Calculated properties

crystal, case, functional, remark, "segregation energy at the most stable site, relative to a substitutional site in bulk Mo (negative = favorable segregation) [eV]"
manganese solute at the Σ3[11̄0](111) symmetrical tilt grain boundary in body-centered cubic molybdenum, one segregated atom for every 0.69 nm² of boundary, GGA-PBEsol, the same calculation in r2SCAN missed its lab check, -1.13